Computed values

According to PBEsol, PtK2Se2 (Immm) has a mean electronic dielectric constant ε∞ of 6.255 and a polarization-averaged long-wavelength refractive index of 2.501.